Computed values

According to r²SCAN+rVV10, bcc V (remark: has imaginary modes) has a relaxed volume difference with respect to the rev-vdW-DF2 value of -0.1 %.